Simulation summary

Q: What does DFT (PBEsol) give for rhombohedral BiAg3Rb2CsSb (R3m)?
A: The longitudinal acoustic velocity (polycrystalline average) is 2.325 km s⁻¹, the transverse sound velocity vt of the polycrystalline aggregate is 1.280 km s⁻¹ and the Debye temperature derived from elastic moduli is 131.3 K.

Task: estimate the HSE06 hybrid DFT result for a Ni-on-Zn substitution (Ni(Zn)) in ZnSe (6.25% Ni).
Answer: total spin moment ms of the cell 2 μ_B

Task: estimate the MS1 result for a (11-20)-oriented surface of trigonal TlAg2NaSe2 (P-3m1) (6.7 Å film).
Answer: calculated E_gap 1.0 eV

Task: estimate the r2SCAN meta-GGA result for PtPd3Ni4 (I4/mmm).
Answer: cell parameter a 3.816 angstrom, unit-cell parameter c 14.23 angstrom, crystallographic density Dx 12.01 g cm⁻³, average nearest-neighbor distance ⟨dNN⟩ 2.605 angstrom and minimum distance between any two atoms 2.605 angstrom

Task: estimate the DFT (PBEsol) result for a (100)-oriented surface of tetragonal AgAuCa6 (I4/mmm) (5.2 Å film).
Answer: surface energy 0.6 J/m2

Task: estimate the DFT (PBEsol) result for MgTi2C (R-3m).
Answer: atomic volume 15 Å³/atom

Task: estimate the PET-OMAD-S (machine-learned potential) result for a (11-20)-oriented surface of trigonal GaYN2 (P3m1) (7.0 Å film).
Answer: surface energy 0.8 J/m2

Task: estimate the r2SCAN meta-GGA result for Hf substituting for Pd in delafossite PdCoO2 (R-3m) (1 in 7).
Answer: near-Fermi-level density of states (DOS, window half-width ≈ 0.4 eV) 0.209 states/eV per atom

Q: What does MACE-MPA-0 (machine-learned potential) give for Ta2NbCo2Mo4 (C2/m)?
A: The modulus of rigidity (Hill average) is 78.72 GPa, the aggregate Young's modulus Y (VRH) is 210.5 GPa, the Γ-point frequency of the computational cell's topmost phonon branch is 229.3 cm^-1, the νH is 0.337, the longitudinal acoustic velocity (polycrystalline average) is 5.297 km s⁻¹ and the transverse sound velocity vt of the polycrystalline aggregate is 2.625 km s⁻¹.

Task: estimate the BLYP result for SrCaIrPtSn4 (Amm2).
Answer: atomic volume 26 Å³/atom

Task: estimate the GAM result for a (10-10)-oriented surface of trigonal Pt2RuSc3 (P-3m1) (15.8 Å film) (remark: doubtful: it includes the strain energy of another functional's geometry).
Answer: surface energy 1.7 J/m2

Task: estimate the r2SCAN meta-GGA result for neutral antisite Nb on the Fe sublattice (Nb(Fe)) in cubic Fe2Nb (Fd-3m) (24-atom cell).
Answer: near-Fermi-level density of states (DOS, window half-width ≈ 0.4 eV) 0.933 states/eV per atom, spin polarization near EF 26.72 %, total spin moment ms of the cell 32.65 μ_B and largest on-site spin moment 2.472 μ_B

Q: What does DFT (PBEsol) give for a neutral Ca vacancy in Ca2Zn2In (P4/mbm) (30-atom cell)?
A: The near-Fermi-level density of states (DOS, window half-width ≈ 0.4 eV) is 0.574 states/eV per atom.

Q: What does HSE06 hybrid DFT give for a Zr-on-La substitution (Zr(La)) in tetragonal Cu4Rh2La (I4/mmm) (1 in 4)?
A: The near-Fermi-level density of states (DOS, window half-width ≈ 0.4 eV) is 0.532 states/eV per atom.

Q: What does EAM (force field) give for MgPt4Pd4 (I4/mmm)?
A: The C44 is 73.42 GPa, the νH is 0.381, the longitudinal acoustic velocity (polycrystalline average) is 4.135 km s⁻¹, the transverse sound velocity vt of the polycrystalline aggregate is 1.813 km s⁻¹ and the Debye temperature derived from elastic moduli is 246.0 K.

Q: What does DFT (PBEsol) give for a neutral Se vacancy in Pb7S5Se2 (I4/mmm) (28-atom cell)?
A: The mean radial displacement of the defect's first coordination shell (positive outward) is -0.018 angstrom and the largest host-atom relaxation distance is 0.513 angstrom.

Q: What does optB86b-vdW give for Ti3Ni4Si4 (C2/m)?
A: The calculated HOMO-LUMO energy gap ΔEHL is 0.000 eV.

Task: estimate the r2SCAN meta-GGA result for monoclinic Zn4Ca3SrO8 (Pm).
Answer: atomic volume 12 Å³/atom

Task: estimate the HSE06 hybrid DFT result for a (11-20)-oriented surface of hexagonal Hf4GeC2P (P-6m2) (5.0 Å film).
Answer: work function 3.5 eV

Task: estimate the r2SCANh result for a neutral Sr vacancy defect (Vac(Sr)) (5-fold site) in orthorhombic Sn3Sr5 (Fmmm) (32-atom cell) (remark: doubtful).
Answer: calculated largest gap near EF 0.277 eV, calculated HOMO-LUMO energy gap ΔEHL 0.277 eV and total spin moment ms of the cell 2 μ_B

Q: What does BLYP give for trigonal Ga4SrBaO8 (P-31m)?
A: The calculated largest gap near EF is 2.899 eV and the calculated HOMO-LUMO energy gap ΔEHL is 2.899 eV.

Q: What does HSE06 hybrid DFT give for a (100)-oriented surface of tetragonal W8Nb (I4/mmm) (14.3 Å film)?
A: The work function is 4.3 eV.

Task: estimate the DFT (PBEsol) result for rhombohedral RuSn2HfBa4O12 (R-3m).
Answer: ΔEf -2.5 eV atom⁻¹

Task: estimate the r2SCAN meta-GGA result for orthorhombic SnGaIrCa (Cmc2_1).
Answer: cell parameter a 4.276 angstrom, lattice parameter b 10.60 angstrom and unit-cell parameter c 7.284 angstrom